Calculated properties

## OH-terminated α-cristobalite SiO2(101), 4.9 single SiOH/nm², reaction O-Sn(NMe2)3* + NH2 → O-Sn(NMe2)2(NMeCH2)* + NH3 (hydrogen abstraction by a radical; following O-H* + Sn(NMe2)4 → O-Sn(NMe2)3* + HNMe2; the grafted Sn is bonded to one O of the surface), 1.63 nm² surface cell
rev-vdW-DF2//r2SCAN+rVV10 results
remark: not checked against measurements; a lower path may exist; depends on whether the radical takes a hydrogen bond
activation barrier relative to the adsorbed state: -0.04 eV
transition state energy with respect to the isolated reactants: -0.32 eV
activation energy of the reverse reaction starting from the adsorbed products: 1.10 eV
overall reaction barrier, maximum energy rise from any state to a subsequent state, including product desorption: 0.50 eV

## Cl-covered Si(001)-2×1, reaction BH3(g) + Cl* → BH2* + HCl(g) (exchange with a surface group; the two bonds swap partners) at a surface Si atom, 2.36 nm² cell
rev-vdW-DF2//r2SCAN+rVV10 results
remark: not checked against measurements
energy barrier relative to the adsorbed reactants: 1.61 eV
ETS relative to the separated reactants: 1.39 eV
Ea,rev (from adsorbed products): 1.17 eV
effective barrier with desorption included (largest climb from any state to a later one along the reaction path): 1.61 eV